Calculated properties

RPBE predicts that Co diffusion along the Σ13 (31-40)[0001] symmetric tilt grain boundary in hcp Ru (remark: the same calculation in r2SCAN missed its lab check) has a diffusion activation energy along [0001], including any defect formation of 2.58 eV, a diffusion activation energy along [5-720], including any defect formation of 2.92 eV, an activation energy in the easiest direction minus the bulk value of -2.00 eV and a lowest grain-boundary diffusion activation energy relative to bulk, including the segregation energy of -2.45 eV.
DFT (r2SCAN) gives Mn transport along the Σ11 (113)/[1-10] symmetric tilt grain boundary in face-centred cubic Rh (remark: this method missed its lab check) a diffusion activation energy along [1-10], including any defect formation of 2.29 eV, a diffusion activation energy along [33-2], including any defect formation of 3.21 eV, an activation energy in the easiest direction minus the bulk value of -1.32 eV and a lowest grain-boundary diffusion activation energy relative to bulk, including the segregation energy of -1.40 eV.